Simulation summary

In$_{2}$SeS, Sb incorporated on the Se sublattice (SbSe) in a sheet, under -1.2% of biaxial strain in its plane, 11.1% Sb; PBEsol; out-of-plane distance between the outermost atoms 5.850 Å; average of the 3 shortest interatomic distances from the doping site 2.829 Å; relative variation of the area per atom 0.000 %